First-principles data

According to r2SCAN+rVV10+SOC, the (11-20) face of trigonal SrLaIr2Ga2 [P-3m1] (film thickness 8.6 Å) (remark: doubtful: it includes the strain energy of another functional's geometry) has a surface energy of 1.25 J/m².